crystal, space group, system, theory, result, experimental value
MnCuSb, F-43m, -, r2SCAN meta-GGA, mean atomic volume 18.8 A^3/atom, -
Mn₃SbN, #115, -, r2SCAN meta-GGA, √⟨v_F²⟩ 4.20 10⁵ m/s; ω_p²(majority spin) − ω_p²(minority spin) 0.0 eV², -
SnNaN, #186, -, the Wannier-Mott model (on r²SCAN's masses and permittivity), exciton Bohr radius (Wannier-Mott model) 23.4 Å; exciton binding energy Eb (Wannier–Mott model) 0.043 eV, -
211 MAX phase AlTi₂C, -, temperature: 300, "self-consistent phonons (a learned potential corrected by PBEsol, on DFT's structure as the potential relaxed it when warm)", "static frequency of the softest superlattice mode at 300 K from SCPH using an interatomic potential corrected to PBEsol 61 1/cm; static-limit frequency of the softest cell-doubling zone-boundary mode at 300 K from SCPH with a PBEsol-corrected interatomic potential 61 1/cm; static frequency of the lowest zone-centre optic mode at 300 K from SCPH using a potential corrected to PBEsol 96 1/cm; anharmonicity measure σ at 300 K including zero-point motion (SCPH, PBEsol-corrected potential) 0.15; V(300 K) from SCPH with a PBEsol-corrected MLIP 13.75 A^3/atom; phonon free energy Fph (300 K, SCPH, PBEsol-corrected machine-learning force field) 42.7 meV/atom", -
IrRbS₂, #166, -, r²SCAN+rVV10, mean atomic volume 20.8 A^3/atom, -
Rh₃Fe, #221, -, r2SCAN meta-GGA, maximum atomic magnetic moment μ_max 3.36 Bohr magnetons; magnetization 0.00 T; Fermi-level spin polarization magnitude 0.0 %; E(lowest non-FM order) − E(FM) -17 meV per magnetic atom, -
Na2HfSe3, C2/c, -, r²SCAN+rVV10, mean atomic volume 23.3 A^3/atom, -
AlMoB MAB phase, -, -, r2SCAN meta-GGA, density ρ 6.41 g/cm3; E_coh per atom 5.62 eV atom⁻¹; electronic DOS g(EF) 0.22 per eV per atom, density = 6.373 g/cm³
c-BP, -, -, HSE06 hybrid DFT, magnetization M 0.00 μ_B/atom, -
fluorite-type YH₂, -, -, r2SCAN meta-GGA, "r2SCAN square-wire resistivity ρ (w = 8 nm, T = 300 K) 26.8 uOhm cm", -
GeP₂, #26, "temperature: 300, bands: hse06, carriers: holes, doping: 19", perturbation theory (r²SCAN), clamped-ion permittivity ε∞ used for AMSET transport calculations 8.0, -
V7Pt, I4/mmm, -, r2SCAN meta-GGA, "minimum plasma energy ħω_p over all directions 3.94 eV; maximum directional plasma frequency ωp,max 4.93 eV; √⟨v_F²⟩ 4.12 10⁵ m/s; ρ0λ 10.3 10⁻¹⁶ Ω m²; minimum ρλ over the transport axes 9.0 10⁻¹⁶ Ω m²; (ρλ)_max (worst axis) 14.3 10⁻¹⁶ Ω m²", -